* VNb in Pmm2: r2SCAN (remark: without LO-TO splitting) highest-frequency Γ mode without LO–TO splitting 259 cm⁻¹
* V-Co-Pb compound V5CoPb2 in P-4m2: MACE-MPA-0 (machine-learned potential) volume per atom 15.3 A^3/atom
* MgS3Se2Zn4 in R3m: r2SCAN effective mass of electrons 0.18 mₑ
* MnIn2SnO6 in R3, +3% biaxial strain in the (10-10) plane, other dimensions held: PBEsol+DMFT largest persistent d-electron local moment in the paramagnet 4.867 Bohr magnetons, largest instantaneous d-shell moment m_inst 4.880 Bohr magnetons
* tetragonal CaO3Ti in I4/mcm: PBEsol (remark: without LO-TO splitting) highest-frequency Γ mode without LO–TO splitting 827 cm⁻¹
* rhombohedral S in R-3, +1.5% biaxial strain in the (0001) plane: r2SCAN (remark: doubtful) effective mass of electrons 1.32 mₑ
* Sr-Au-Sn compound SrAuSn2 in Cmcm, under uniaxial strain of +2% in the [100] direction: vdW-DF3-opt1 average DOS within approximately ±0.2 eV of the Fermi level 0.356 states/eV per atom
* In2GaAs3 in C2/m: PBEsol+D3(BJ) average DOS within approximately ±0.4 eV of the Fermi level 0.328 states/eV per atom